First-principles data

With r2SCAN, we obtain for Nb₂TaMo₃W₃ in Cm, no. 8 an average bond length from W to its 8 closest atoms of 2.769 Å and an average bond length from Mo to its 8 closest atoms of 2.765 Å.